DFT results

r2SCAN on HSE06 geometries predicts that F on O's site next to La on Zr's site in HfZrO4 [Pc] (polar orthorhombic phase, Hf and Zr in alternate (001) planes, charge -1, spin 1/2, on the O site with 1 Hf and 2 Zr at a mean 2.11 Å, about C1 symmetry) (remark: this charge is never the stable one) has a combined contribution of all fluorine atoms to the net spin magnetisation of 0.02 electrons, a combined contribution of all hafnium atoms to the net spin magnetisation of 0.12 electrons, a combined contribution of all lanthanum atoms to the net spin magnetisation of 0.00 electrons, a combined contribution of all oxygen atoms to the net spin magnetisation of 0.28 electrons and a combined contribution of all zirconium atoms to the net spin magnetisation of 0.58 electrons. HSE06 predicts that the complex formed by a fluorine dopant on an oxygen site and an oxygen-site vacancy in quartz-type GeO₂ (charge state 0, total spin 1/2, approximate point group C1) (remark: this charge is never the stable one) has a combined contribution of all fluorine atoms to the net spin magnetisation of 0.01 electrons, a combined contribution of all germanium atoms to the net spin magnetisation of 0.61 electrons and a combined contribution of all oxygen atoms to the net spin magnetisation of 0.38 electrons. r2SCAN on HSE06 geometries predicts that the complex formed by a manganese dopant on a gallium site and interstitial fluorine in wurtzite GaN [#186] (-1 charge state, spin-2, near-Cs symmetry) has a combined contribution of all fluorine atoms to the net spin magnetisation of 0.01 electrons, a combined contribution of all gallium atoms to the net spin magnetisation of 0.09 electrons, a combined contribution of all manganese atoms to the net spin magnetisation of 3.69 electrons and a combined contribution of all nitrogen atoms to the net spin magnetisation of 0.21 electrons. PBEsol on HSE06 geometries predicts that F on O's site next to Y on Hf's site in monoclinic HfO2 [P21/c] (charge +1, spin 1/2, on the O site with 3 Hf at a mean 2.08 Å, about C1 symmetry) has a combined contribution of all fluorine atoms to the net spin magnetisation of 0.00 electrons, a combined contribution of all hafnium atoms to the net spin magnetisation of -0.04 electrons, a combined contribution of all oxygen atoms to the net spin magnetisation of 1.04 electrons and a combined contribution of all yttrium atoms to the net spin magnetisation of 0.00 electrons.